Simulation summary

According to HSE06, cubic Ni16Ti7SiO32 [P-43m] has a volume of 10.2 Å³/atom.
At the r2SCAN level, cubic Fe6NiGaN2 (100) [Fm-3m] shows a surface energy of 1.53 J/m2.
According to r2SCAN, rutile GeO2 [P42/mnm] has an energy of formation of -1.82 eV/atom. In the lab, GeO2 (P42/mnm) shows a formation enthalpy of -2.0043 eV/atom (tetragonal, 298 K, fluorine bomb calorimetry).
At the r2SCAN level, orthorhombic Sr2Sc2O5 [Pbam] shows a bulk modulus of 105 GPa.
At the r2SCAN level, PbMnO3 [C2/c] shows a density of 8.79 g/cm³, an energy above competing phases of 85 meV/atom and a cohesive energy of 4.60 eV/atom.
At the r2SCAN level, rhombohedral Hf2AuAl3 (01-15) [R-3m] shows a surface energy of 1.91 J/m2.
At the r2SCANh level, rhombohedral Ba4Zr3TiO12 [R3m] (spin-paired calculation) shows a theoretical band gap of 4.05 eV.
According to derived from HSE06, and from the study of doping limits (r2SCAN, against HSE06's band edges), PrCuSe2 [P21/c] has a span between the two doping limits of 0.81 eV.
At the a search for hops corrected in HSE06 (with a learned potential, which alone relaxed some or all structures) level, orthorhombic Al2GeO5 [Cmcm] shows a migration barrier for interstitial Cu along the easiest path, by HSE06 of 1.072 eV.
At the r2SCAN level, orthorhombic TaV3C2 (211) [Imma] shows a work function of 3.54 eV.
According to r2SCAN, cubic LiMgRhGa (110) [F-43m] has a work function of 3.95 eV.
According to r2SCAN, Li6Ca3Sn5 [Immm] has a theoretical band gap of 0.00 eV.
According to r2SCAN, orthorhombic MnCo5Al6 [Cmmm] has a root-mean-square Fermi velocity of 4.31 10⁵ m/s, a plasma frequency along a of 3.54 eV, a plasma frequency along b of 2.77 eV and a plasma frequency along c of 2.72 eV.
At the r2SCAN+rVV10, against HSE06's band edges level, a Sb-for-Si substitution (Sb_Si) in CdI2-type SiS2 shows a defect's donor level, below the conduction-band bottom of 0.90 eV and a defect's deepest level, from the nearer band edge of 0.90 eV.
According to r2SCAN, tetragonal SrCa26(O2)27 [I4/mmm] has a density of 3.39 g/cm³, an energy above competing phases of 80 meV/atom and a cohesive energy of 4.66 eV/atom.
At the r2SCAN level, tetragonal NbPd6Al (111) [P4/mmm] shows a work function of 4.65 eV.